Calculated properties

With r²SCAN ΔSCF on r²SCAN+rVV10 geometries, we obtain for a C atom (bonded to 3 H and Si; one of 3 alike) of intact adsorbed SiMe3(NMe2) on bare hexagonal La2O3(0001) (coverage 0.83 per nm²) (remark: not checked against measurements) an initial-state part of the C 1s shift (relative to C bonded to 3 H and Si in gaseous SiMe3(NMe2)) of 0.48 eV. With DFT-r2SCAN, we obtain for the complex formed by a silver atom occupying a zinc lattice site and a silicon atom occupying a zinc lattice site in ZnO (charge state +2, C1 symmetry) a mean distance from Si to 4 O neighbours (for the defect's Si) of 1.659 Å and a net spin moment of 1 μB. With DFT-r2SCAN, we obtain for diffusion of silver-site manganese via silver vacancies in Ag (path: the lowest for long-range travel) a migration barrier of 0.63 eV. With HSE06 (partly with r²SCAN force constants) + T-matrix and Boltzmann transport, we obtain for a tungsten atom occupying a germanium lattice site in rutile GeO$_{2}$ (q = +2, defect density 1×10²⁰ cm⁻³, without phonon-carrier scattering) (remark: the same calculation in r2SCAN missed its lab check on dopants that give free carriers; the defect's scattering is probably a little low) a mean phonon-defect scattering rate (1.5 THz) of 23 ns⁻¹, a mean phonon-defect scattering rate (2 THz) of 13 ns⁻¹, a mean phonon-defect scattering rate (3 THz) of 37 ns⁻¹, a mean phonon-defect scattering rate (4 THz) of 140 ns⁻¹, a mean phonon-defect scattering rate (6 THz) of 91 ns⁻¹ and a mean phonon-defect scattering rate (8 THz) of 86 ns⁻¹. Calculations on a surface Ti atom (bonded to 7 Si, and to 5 C of the adsorbate; 0.5 Å above the adsorbate-free surface's top heavy atom) beside reacted HfCp(NMe2)3 (split into C6H18HfN3 (on Si and Ti) and C5H5 (on Ti)) on bare C54-TiSi2(001) (coverage 0.64 per nm²) with r²SCAN+rVV10 (remark: the thin slab distorts; the surface is metastable, as it has a lower form; other products may be lower) yield a shortest bond length Ti-Si of 2.58 Å, a longest bond length Ti-Si of 3.09 Å, a shortest bond length Ti-C (to the adsorbate) of 2.36 Å and a longest bond length Ti-C (to the adsorbate) of 2.46 Å. Calculations on a Zn atom (bonded to 4 O; 3.02 Å from the defect) at an O vacancy holding two H (charge 0; as two H on metals; the missing O was bonded to 2 Ga and 2 Zn; nearest metals Zn at 1.7 Å, Ga at 2.0 Å, Ga at 2.2 Å, Zn at 2.4 Å and Zn at 3.5 Å) in amorphous Ga-Zn-O with Ga:Zn = 2:1 with DFT-r2SCAN (remark: not checked against measurements; a learned potential made the glass; with the core hole its sign may differ) yield an initial-state Zn 1s binding-energy shift (relative to its element's mean in the defect-free film) of 0.37 eV and an initial-state Zn 1s binding-energy shift (relative to the same atom without the defect) of -0.02 eV. Calculations on Ni* on Si-terminated NiSi$_{2}$(111) with Cl preadsorbed at a coverage of 5.2 nm⁻² (1.15 nm² surface supercell) with rev-vdW-DF2 yield a shortest bond from adsorbate Ni to surface Si of 2.19 Å and a shortest bond from adsorbate Ni to surface Ni of 2.57 Å. Calculations on one Kr atom in amorphous Ta2O5 (at one cell's lowest site, centred 2.34 Å from the nearest atom of the undisturbed glass, closest contact Kr to O 2.70 Å, at rest) with r²SCAN+rVV10 (remark: a learned potential made the glass) yield a harmonic wavenumber of the guest with the glass held still (highest mode) of 150 cm-1, a harmonic wavenumber of the guest with the glass held still (2nd highest mode) of 140 cm-1 and a harmonic wavenumber of the guest with the glass held still (3rd highest mode) of 90 cm-1. With ωB97M-V//ωB97X-D3(BJ), we obtain for the product complex for the gas-phase ligand-exchange reaction NbCl$_{5}$ + Ga(CH$_{3}$)$_{3}$ → Nb(CH$_{3}$)Cl$_{4}$ + Ga(CH$_{3}$)$_{2}$Cl (S = 0) (remark: not checked against measurements) an enthalpy at 298 K relative to the separated reactants of -99.3 kJ/mol. With r²SCAN on a learned potential's geometries, we obtain for an excess fluorine atom in a-W$_{2}$C (results from individual cells averaged) (remark: a learned potential made the glass; too high, as those sites weren't relaxed in DFT) a median energy of its other sites above the most stable of 2.88 eV. With harmonic transition-state theory on RPBE//rev-vdW-DF2, we obtain for the reaction Ir(C2H4)2(Cp)* + O* → Ir(C2H4)2* + cyclo[CH(O)CHCHCHCH]* on Ir(100) (remark: the path may rise further; a lower minimum lies just before the saddle; only an estimate, as no saddle converged) a log10 of the forward rate constant in s⁻¹ (200 °C, per site at unit coverages) of 8.5, a log10 of the forward rate constant in s⁻¹ (300 °C, per site at unit coverages) of 9.1 and a log10 of the forward rate constant in s⁻¹ (400 °C, per site at unit coverages) of 9.5. With r²SCAN+rVV10, we obtain for MeOH adsorbed on β-Si3N4(10-10) with 4.5 NH2 and 4.5 NH per nm² (coverage 0.76 per nm², intact) a deformation energy of the surface of 0.12 eV, a deformation energy of the adsorbate of 0.02 eV, an interaction energy of the deformed adsorbate and surface of -0.82 eV, a nonlocal dispersion term of the adsorption energy of -0.19 eV, a zero-point energy change on adsorption of 0.05 eV and a highest harmonic wavenumber of the adsorbate of 3257 cm-1. Calculations on diffusion of the pair of substitutional Ti and a vacancy on Si sites in bulk fluorite CoSi2 with DFT-r2SCAN (remark: not checked against measurements) yield a migration barrier of 2.13 eV. Calculations on a Ga atom (neighbours O at 1.89, 1.89, 1.91 and 1.99 Å; H at 1.86 Å; nearest metal In at 3.10 Å; 1.86 Å from the defect) at an O vacancy holding two H (charge +2; as one H on metal and a hydroxyl; the missing O was bonded to 3 In and 1 Ga; nearest metals Ga at 2.0 Å, In at 2.1 Å, In at 2.2 Å, In at 2.4 Å and In at 3.6 Å) in amorphous In-Ga-O with In:Ga = 3:1 with r²SCAN ΔSCF (remark: not checked against measurements; a learned potential made the glass; without the cell's charged background, about 0.2 eV higher per unit of positive charge) yield a core-level Ga 2p binding-energy shift (relative to its element's mean in the defect-free film) of 0.28 eV. With transition-state theory on r²SCAN+rVV10, we obtain for the reaction Al-N + H2S → Al-SH + H-N of one molecule with one Al-N bond in amorphous AlN (at one 1.81 Å bond picked for a low transition state and for a low product, with the attacked Al bonded to 4 N, and the leaving N to 4 Al at angles of 86°, 109° and 126° to the bond) (remark: not checked against measurements; a learned potential made the glass; other bonds change too; the attacked bond doesn't fully break; no tunnelling or back reaction) a log10 of the prefactor in s⁻¹ (including the zero-point term, 25 °C) of 14.1, a log10 of the prefactor in s⁻¹ (including the zero-point term, 400 °C) of 13.6 and a log10 of the prefactor in s⁻¹ (including the zero-point term, 900 °C) of 13.5. Calculations on an O atom (bonded to 3 In and 1 Zn; 3.14 Å from the defect) at interstitial H (charge +1; as a hydroxyl; nearest metals Ga at 2.3 Å, Ga at 2.6 Å, In at 2.7 Å, Zn at 3.2 Å and In at 3.2 Å) in amorphous In-Ga-Zn-O (In:Ga:Zn = 4:1:1) with DFT-r2SCAN (remark: not checked against measurements; a learned potential made the glass; without the cell's charged background, about 0.2 eV higher per unit of positive charge; with the core hole its sign may differ) yield an initial-state O 1s binding-energy shift (relative to its element's mean in the defect-free film) of -0.08 eV and an initial-state O 1s binding-energy shift (relative to the same atom without the defect) of 0.03 eV.